Relaxed structures from a DFT study of one Cs atom on free-standing monolayer 1T-PtSe2 with one Pt vacancy

They can include metastable forms and reference structures, such as a clean host or a free molecule. Learned potentials proposed many of the starting structures, and made any amorphous part.

A slab (CsPt15Se32, net moment 1 μB), relaxed in r2SCAN+rVV10:
48
Lattice="14.737 0 0 -7.3685 12.7626 0 0 0 17" pbc="T T F"
Se 5.515 1.025 5.849
Se 9.23 1.025 5.848
Se 1.931 1.082 5.756
Se 12.814 1.082 5.756
Se 0.004 4.223 5.843
Se 3.688 4.217 5.839
Se 7.372 4.225 5.846
Se 11.056 4.217 5.838
Se 0.004 10.603 5.847
Se -1.838 7.414 5.855
Se 1.846 7.414 5.855
Se 5.533 7.462 5.876
Se 9.212 7.462 5.876
Se -3.714 10.585 5.862
Se 3.721 10.585 5.862
Se 7.372 12.537 6.939
Pt 1.839 3.152 7.167
Pt 5.53 3.158 7.169
Pt 9.214 3.158 7.169
Pt 12.906 3.152 7.167
Pt 0.004 6.347 7.175
Pt 3.683 6.346 7.178
Pt 7.372 6.347 7.173
Pt 11.061 6.346 7.178
Pt -5.504 9.534 7.221
Pt -1.841 9.534 7.184
Pt 1.848 9.534 7.184
Pt 5.512 9.534 7.222
Pt -3.68 12.733 7.163
Pt 0.004 12.728 7.173
Pt 3.688 12.733 7.164
Se 0.004 2.148 8.515
Se 3.685 2.098 8.499
Se 7.372 2.095 8.499
Se 11.06 2.099 8.498
Se -1.832 5.267 8.496
Se 1.84 5.267 8.497
Se 5.527 5.284 8.494
Se 9.217 5.284 8.494
Se 0.004 8.467 8.511
Se 7.372 8.486 8.464
Se -5.462 11.618 8.522
Se 5.468 11.617 8.523
Se -1.859 11.668 8.494
Se 1.867 11.668 8.494
Se -3.539 8.395 8.601
Se 3.547 8.395 8.6
Cs 7.369 10.537 11.244

A slab (CsPt15Se32, net moment 1 μB), relaxed in r2SCAN+rVV10:
48
Lattice="14.737 0 0 -7.3685 12.7626 0 0 0 17" pbc="T T F"
Cs -0.003 2.096 5.739
Se 1.967 1.055 8.409
Se 12.766 1.055 8.409
Se 5.513 1.009 8.537
Se 9.219 1.009 8.537
Se -0.002 4.245 8.492
Se 3.692 4.217 8.492
Se 7.366 4.219 8.512
Se 11.041 4.217 8.493
Se -1.845 7.421 8.51
Se 1.841 7.42 8.51
Se -3.724 10.588 8.542
Se -0.002 10.614 8.517
Se 3.72 10.588 8.542
Se 5.536 7.475 8.555
Se 9.196 7.475 8.555
Pt 1.836 3.145 9.805
Pt 12.897 3.145 9.805
Pt 5.524 3.156 9.839
Pt 9.208 3.156 9.839
Pt 3.681 6.348 9.832
Pt 11.051 6.348 9.832
Pt -0.002 6.359 9.831
Pt -1.849 9.532 9.848
Pt 1.845 9.532 9.848
Se 7.366 12.46 9.763
Pt 7.366 6.362 9.851
Pt 5.525 9.544 9.903
Pt 9.207 9.544 9.903
Pt -3.685 12.717 9.856
Pt -0.002 12.725 9.865
Pt 3.68 12.717 9.856
Se -0.002 2.106 11.124
Se -1.839 5.259 11.144
Se 1.835 5.259 11.144
Se 3.664 2.107 11.16
Se 7.366 2.103 11.174
Se 11.069 2.107 11.161
Se 5.52 5.288 11.158
Se 9.213 5.288 11.158
Se -0.002 8.458 11.169
Se 7.366 8.502 11.165
Se -5.485 11.607 11.232
Se 5.48 11.607 11.232
Se -1.871 11.651 11.182
Se 1.866 11.651 11.182
Se -3.541 8.386 11.261
Se 3.536 8.385 11.261

A slab (CsPt15Se32, net moment 1 μB), relaxed in r2SCAN+rVV10:
48
Lattice="14.737 0 0 -7.3685 12.7626 0 0 0 17" pbc="T T F"
Cs 7.373 10.405 6.268
Se 1.958 1.062 7.865
Se 12.787 1.061 7.866
Se 0.004 4.223 7.927
Se 5.514 1.025 7.989
Se 9.231 1.025 7.989
Se 3.696 4.219 7.956
Se 7.372 4.236 7.984
Se 11.049 4.219 7.956
Se -1.841 7.415 7.956
Se 1.848 7.415 7.957
Se 5.546 7.489 8.037
Se 9.198 7.489 8.037
Se -3.734 10.6 7.999
Se 0.004 10.622 7.954
Se 3.741 10.6 8
Pt 1.839 3.146 9.259
Pt 12.905 3.146 9.26
Pt 5.53 3.166 9.303
Pt 9.215 3.166 9.303
Pt 0.004 6.346 9.274
Pt 3.68 6.349 9.295
Pt 11.065 6.349 9.294
Pt 7.372 6.372 9.333
Pt -1.843 9.534 9.286
Pt 1.85 9.534 9.287
Se 7.372 12.544 9.269
Pt -3.683 12.73 9.312
Pt 0.004 12.731 9.309
Pt 3.691 12.73 9.313
Pt 5.542 9.564 9.387
Pt 9.202 9.563 9.387
Se 0.004 2.084 10.563
Se 3.677 2.105 10.62
Se 7.372 2.101 10.632
Se 11.067 2.106 10.62
Se -1.829 5.259 10.589
Se 1.836 5.259 10.589
Se 5.523 5.294 10.629
Se 9.221 5.294 10.629
Se 0.003 8.47 10.602
Se -1.857 11.654 10.628
Se 1.864 11.654 10.629
Se -3.502 8.383 10.731
Se 3.511 8.384 10.732
Se 7.372 8.517 10.657
Se -5.459 11.622 10.715
Se 5.465 11.621 10.717

A slab (CsPt15Se32, net moment 1 μB), relaxed in r2SCAN+rVV10:
48
Lattice="14.737 0 0 -7.3685 12.7626 0 0 0 17" pbc="T T F"
Se 1.963 1.065 5.731
Se 12.757 1.078 5.732
Se -0.005 4.215 5.821
Se 5.517 1.028 5.874
Se 9.219 1.021 5.873
Se 3.69 4.226 5.858
Se 7.365 4.238 5.874
Se 11.044 4.218 5.857
Se -1.85 7.407 5.86
Se 1.839 7.407 5.865
Se 5.52 7.479 5.933
Se 9.207 7.465 5.908
Se -3.723 10.594 5.867
Se 0.004 10.607 5.858
Se 3.725 10.578 5.898
Se 7.391 12.568 7.019
Pt 1.834 3.131 7.144
Pt 12.896 3.133 7.149
Pt 5.526 3.159 7.193
Pt 9.205 3.16 7.19
Pt -0.006 6.336 7.172
Pt 3.668 6.333 7.204
Pt 11.056 6.341 7.196
Pt 7.367 6.363 7.21
Pt -1.854 9.53 7.181
Pt 1.834 9.53 7.194
Pt -5.51 9.551 7.229
Pt -3.682 12.727 7.18
Pt -0.004 12.726 7.198
Pt 3.677 12.729 7.185
Pt 5.523 9.549 7.261
Se -0.002 2.01 8.403
Se 3.672 2.099 8.507
Se 7.365 2.095 8.522
Se 11.056 2.101 8.508
Se -1.826 5.245 8.499
Se 1.81 5.233 8.498
Se 5.52 5.289 8.527
Se 9.213 5.285 8.521
Se -0.015 8.452 8.516
Se 7.393 8.517 8.492
Se -5.479 11.621 8.547
Se 5.484 11.644 8.549
Se -1.87 11.653 8.513
Se 1.86 11.655 8.52
Se -3.532 8.392 8.612
Se 3.449 8.345 8.66
Cs 5.496 9.372 11.269

A slab (CsPt15Se32, net moment 1 μB), relaxed in r2SCAN+rVV10:
48
Lattice="14.737 0 0 -7.3685 12.7626 0 0 0 17" pbc="T T F"
Se 3.372 9.675 6.07
Se 4.9 11.427 6.536
Se 5.517 6.961 6.712
Se 9.132 1.181 6.811
Se -0.035 10.604 6.822
Se 13.028 1.456 6.947
Se 1.787 7.212 6.906
Se 9.21 7.368 6.856
Se -3.646 10.636 6.87
Se 5.521 1.023 6.967
Se 3.648 4.081 7.021
Se 7.395 4.157 6.976
Se 11.113 4.238 7.048
Se -1.814 7.411 7.004
Se 1.826 1.114 7.095
Se 0.02 4.281 7.187
Pt 5.383 9.227 7.505
Se 7.389 12.612 7.936
Pt 1.861 9.479 7.996
Pt 11.253 0.185 8.08
Pt 9.255 9.491 8.139
Pt 3.674 6.244 8.249
Pt 7.365 6.307 8.217
Pt -1.834 9.571 8.248
Pt 0.066 12.726 8.181
Pt 5.549 3.107 8.32
Pt 9.237 3.166 8.317
Pt -3.687 6.404 8.314
Pt -3.664 12.723 8.298
Pt 0.002 6.408 8.425
Pt 1.837 3.178 8.499
Pt -1.802 3.318 8.532
Se 7.166 8.672 9.124
Se 2.113 11.647 9.228
Se 3.656 8.461 9.411
Se 7.419 2.037 9.603
Se 5.541 5.269 9.603
Se 9.21 5.338 9.633
Se -3.665 8.545 9.591
Se 0.091 8.624 9.609
Se -5.415 11.485 9.566
Se -1.774 11.683 9.552
Se 3.732 2.051 9.712
Se 11.056 2.11 9.694
Se 1.857 5.337 9.753
Se -1.887 5.468 9.804
Se 0.007 2.573 10.089
Cs 5.815 11.816 10.93

A slab (CsPt15Se32, net moment 1 μB), relaxed in r2SCAN+rVV10:
48
Lattice="14.737 0 0 -7.3685 12.7626 0 0 0 17" pbc="T T F"
Se 3.567 9.815 6.032
Se 5.515 6.982 6.576
Se 9.137 1.166 6.708
Se 1.813 7.262 6.695
Se 9.171 7.335 6.709
Se 0.006 10.621 6.689
Se 5.133 11.517 6.735
Se 12.855 1.53 6.8
Se 7.32 4.124 6.828
Se -1.824 7.429 6.821
Se -3.676 10.639 6.849
Se 5.416 0.972 6.927
Se 3.575 3.997 6.925
Se 11.025 4.292 6.868
Se 0.005 4.268 7.015
Pt 5.508 9.226 7.495
Se 1.462 0.799 7.638
Pt 1.917 9.504 7.85
Pt 11.241 0.242 8.095
Pt 3.667 6.224 8.055
Pt 7.34 6.272 8.085
Pt 9.281 9.417 8.112
Pt -1.794 9.564 8.114
Pt 0.059 12.727 8.068
Pt 5.492 3.077 8.224
Pt 9.186 3.185 8.169
Pt -3.705 6.426 8.151
Pt 0.018 6.432 8.213
Pt 1.76 3.166 8.443
Pt -1.883 3.401 8.36
Pt -3.679 12.637 8.386
Se 7.227 8.569 9.119
Se 2.083 11.65 9.161
Se 3.637 8.392 9.266
Se 0.144 8.611 9.422
Se 7.394 2.04 9.484
Se 5.504 5.254 9.46
Se 9.198 5.343 9.489
Se -3.588 8.51 9.481
Se -1.671 11.627 9.492
Se 10.999 2.233 9.589
Se 1.855 5.387 9.558
Se -1.877 5.562 9.639
Se 3.692 2.055 9.695
Se 0.45 0.242 9.775
Se -5.141 11.177 9.779
Se -0.152 2.676 9.949
Cs 5.107 11.073 10.968

A slab (CsPt15Se32, net moment 1 μB), relaxed in r2SCAN+rVV10:
48
Lattice="14.737 0 0 -7.3685 12.7626 0 0 0 17" pbc="T T F"
Cs 8.011 10.625 5.995
Se 3.535 9.808 7.102
Se 5.51 6.976 7.663
Se 9.132 1.167 7.797
Se 12.835 1.535 7.847
Se 1.818 7.257 7.802
Se 9.172 7.35 7.8
Se 0.018 10.628 7.795
Se 5.088 11.531 7.821
Se 7.307 4.122 7.913
Se 11.026 4.308 7.946
Se -1.812 7.434 7.921
Se 5.418 0.975 8.032
Se 3.578 3.993 8.026
Se -3.647 10.641 7.962
Se 0.017 4.268 8.102
Pt 5.505 9.22 8.552
Se 1.479 0.789 8.711
Pt 1.93 9.506 8.953
Pt 11.219 0.255 9.189
Pt 9.188 3.196 9.249
Pt 3.667 6.232 9.161
Pt 7.338 6.281 9.17
Pt -3.698 6.436 9.245
Pt 9.275 9.422 9.228
Pt -1.772 9.565 9.222
Pt 0.074 12.728 9.174
Pt 5.496 3.081 9.331
Pt 0.023 6.427 9.316
Pt -1.881 3.395 9.432
Pt 1.76 3.152 9.533
Pt -3.672 12.637 9.496
Se 7.208 8.584 10.198
Se 3.696 8.43 10.336
Se 2.102 11.654 10.273
Se 0.151 8.612 10.522
Se 7.408 2.049 10.579
Se 5.516 5.265 10.555
Se 9.197 5.353 10.57
Se -3.549 8.508 10.615
Se -1.656 11.629 10.604
Se 0.326 0.13 10.744
Se 10.994 2.24 10.66
Se 1.854 5.369 10.654
Se -1.885 5.541 10.717
Se 3.691 2.047 10.794
Se -5.169 11.189 10.876
Se -0.158 2.611 11.005

A slab (CsPt15Se32, net moment 1 μB), relaxed in r2SCAN+rVV10:
48
Lattice="14.737 0 0 -7.3685 12.7626 0 0 0 17" pbc="T T F"
Cs 7.366 9.998 6.262
Se 0 0.549 7.593
Se 2.442 1.154 7.623
Se 12.293 1.154 7.624
Se -0.001 4.201 7.781
Se 5.621 1.036 8.008
Se 9.114 1.036 8.009
Se 3.788 4.279 7.951
Se 7.368 4.267 8.039
Se 10.947 4.279 7.951
Se -1.863 7.383 7.967
Se 1.86 7.383 7.967
Se -3.707 10.569 8.037
Se -0.001 10.586 8.03
Se 3.704 10.57 8.038
Se 5.544 7.464 8.095
Se 9.191 7.463 8.095
Pt 1.909 3.099 9.066
Pt 12.826 3.099 9.067
Pt -0.001 6.282 9.231
Pt 5.548 3.169 9.338
Pt 9.187 3.168 9.339
Pt 3.677 6.331 9.345
Pt 11.057 6.331 9.345
Pt -1.847 9.49 9.332
Pt 1.845 9.49 9.332
Pt -3.601 12.713 9.31
Pt 3.598 12.713 9.311
Pt 7.367 6.382 9.41
Pt -0.001 12.695 9.397
Pt -5.485 9.545 9.479
Pt 5.483 9.546 9.479
Se -0.001 1.628 9.79
Se -1.787 5.141 10.534
Se 1.785 5.141 10.534
Se 3.664 2.097 10.574
Se 11.071 2.097 10.574
Se -0.001 8.387 10.629
Se 7.367 2.083 10.69
Se 5.518 5.287 10.697
Se 9.217 5.287 10.697
Se -3.588 8.412 10.726
Se 3.585 8.411 10.726
Se 7.367 8.538 10.738
Se -5.38 11.636 10.673
Se -1.83 11.582 10.722
Se 1.827 11.582 10.722
Se 5.378 11.637 10.674

A slab (CsPt15Se32, net moment 1 μB), relaxed in r2SCAN+rVV10:
48
Lattice="14.737 0 0 -7.3685 12.7626 0 0 0 17" pbc="T T F"
Se 5.46 0.977 5.842
Se 9.209 0.973 5.843
Se 12.851 1.049 5.828
Se 1.83 1.054 5.814
Se 3.643 4.146 5.841
Se 11.023 4.143 5.839
Se -1.879 7.367 5.824
Se 1.807 7.364 5.836
Se 9.128 7.384 5.838
Se -3.776 10.548 5.821
Se 3.711 10.533 5.844
Se -0.035 10.552 5.829
Se -0.036 4.188 5.881
Se 7.331 4.15 5.858
Se 5.519 7.382 5.857
Se 7.338 12.462 6.838
Pt 11.012 6.3 7.144
Pt -1.904 9.495 7.144
Pt 1.798 3.139 7.22
Pt 5.485 3.096 7.181
Pt 9.181 3.094 7.178
Pt 12.866 3.143 7.222
Pt -0.039 6.321 7.176
Pt 3.642 6.297 7.163
Pt 7.33 6.279 7.185
Pt 5.487 9.429 7.23
Pt 9.193 9.433 7.223
Pt 1.829 9.496 7.151
Pt -3.746 12.678 7.161
Pt -0.034 12.674 7.157
Pt 3.68 12.675 7.165
Se 3.636 2.034 8.516
Se 7.334 2.029 8.499
Se 11.029 2.035 8.517
Se 5.477 5.227 8.501
Se 9.189 5.227 8.494
Se -1.891 5.273 8.501
Se 1.801 5.259 8.508
Se -3.67 8.396 8.498
Se -0.04 8.449 8.494
Se 3.545 8.37 8.545
Se 7.338 8.415 8.498
Se -5.463 11.498 8.541
Se 5.402 11.501 8.547
Se -1.908 11.621 8.464
Se 1.84 11.623 8.466
Se -0.038 2.454 8.765
Cs 14.692 0.029 11.186

A slab (CsPt15Se32, net moment 1 μB), relaxed in r2SCAN+rVV10:
48
Lattice="14.737 0 0 -7.3685 12.7626 0 0 0 17" pbc="T T F"
Cs 7.315 10.43 6.266
Se 1.925 1.092 7.902
Se 12.834 1.083 7.921
Se 5.506 1.013 7.984
Se 9.239 1.009 7.988
Se -0.001 4.226 7.967
Se 3.694 4.207 7.968
Se 7.368 4.201 7.992
Se 11.04 4.202 7.961
Se -1.851 7.403 7.95
Se 1.848 7.398 7.965
Se 5.549 7.435 8.029
Se 9.165 7.445 8.009
Se -3.76 10.588 7.977
Se 0 10.601 7.952
Se 3.764 10.576 7.997
Se 7.384 12.554 9.192
Pt 5.521 3.14 9.313
Pt 9.217 3.138 9.312
Pt 1.835 3.162 9.3
Pt 12.901 3.17 9.305
Pt 3.67 6.335 9.314
Pt 7.366 6.328 9.34
Pt 11.052 6.338 9.29
Pt -0.005 6.35 9.291
Pt -1.867 9.53 9.271
Pt 1.86 9.529 9.279
Pt -3.705 12.719 9.303
Pt 0.003 12.713 9.301
Pt 3.714 12.714 9.312
Pt 5.545 9.491 9.401
Pt 9.204 9.505 9.4
Se 3.67 2.08 10.631
Se 7.369 2.072 10.636
Se 11.069 2.08 10.634
Se -1.847 5.284 10.609
Se 1.821 5.266 10.621
Se 5.514 5.265 10.645
Se 9.223 5.268 10.635
Se -0.005 8.486 10.601
Se -1.871 11.648 10.612
Se 1.874 11.648 10.616
Se -0.003 2.305 10.734
Se -3.593 8.423 10.669
Se 3.54 8.401 10.712
Se 7.371 8.459 10.677
Se -5.467 11.582 10.698
Se 5.484 11.582 10.701
